Calculated properties

crystal & space group & theory & r2SCAN gap with SOC [eV] \\
\hline
triclinic La2B4O9 & #2 & r2SCAN with spin–orbit coupling & 5.28 \\